formula, symmetry, case, functional, remark, change in the work function from the clean surface's [eV]
aluminum, "Fm-3m, no. 225", "Cl adatom on the (111) surface, Cl adsorption midway between close-packed steps (type B, triangular microfacet), 1-fold coordinated by terrace Al, Cl–Cl spacing 8.5 Å in the step direction, unreconstructed vicinal (332) with 13.1 Å terraces", GGA-PBEsol, converged only to about 0.04 eV, 0.40